{"compound": "C18H12Lu2O14", "space_group": "P-1", "system": "N_O, site 2i at 0.03 0.54 0.62, in equilibrium with the phases into which the crystal would decompose", "method": "r2SCAN+rVV10 with HSE06 band edges", "formation energy E_f of the defect with charge 0 for a Fermi level at the top of the valence band [eV]": 3.19, "formation energy E_f of the defect with charge -1 for a Fermi level at the top of the valence band [eV]": 5.93}
{"compound": "(110) Sc3IrZn2 surface", "space_group": "Cmmm", "system": "terminated by a half layer of Sc, with Zn, Sc and Ir beneath", "method": "r²SCAN", "azimuthally averaged tensile surface stress [N/m]": 1.1}
{"compound": "(112) La2RuRh3As4 surface", "space_group": "P-4m2", "system": "RhAs-terminated, with La2RuRhAs2 beneath", "method": "r²SCAN", "work function [eV]": 3.99}
{"compound": "Al2(CN2)3", "space_group": "R-3c", "system": "V_Al migration, ion charge: 3, path: the easiest that leads in all three directions", "method": "r2SCAN on a learned potential's paths", "migration barrier E_m for 3D percolation [eV]": 5.28}